* GdPt2AgZn2 [Imm2, orthorhombic]: PET-OMat-S (machine-learned potential) Voigt–Reuss–Hill shear modulus 45.65 GPa, VRH-averaged elastic modulus E 120.7 GPa
* Fe4CoNi [Pm, monoclinic]: PET-OMat-S (machine-learned potential) Voigt–Reuss–Hill shear modulus 73.99 GPa, VRH-averaged elastic modulus E 194.0 GPa